{"formula": "ruthenium aluminide", "sg": "Pm-3m, cubic", "case": "B_i migration", "xc": "r2SCAN+rVV10 on rescaled r2SCAN geometries", "remark": "not checked against measurements", "Em (3D diffusion, without ZPE) [eV]": 1.41, "migration energy Em for three-dimensional diffusion including r2SCAN ZPE [eV]": 1.37}
{"formula": "tungsten carbide", "sg": "P-6m2, hexagonal", "case": "O_i migration", "xc": "RPBE on rescaled r2SCAN geometries", "remark": "not checked against measurements; a lower path may have been missed", "Em (3D diffusion, without ZPE) [eV]": 2.76, "migration energy Em for three-dimensional diffusion including r2SCAN ZPE [eV]": 2.71}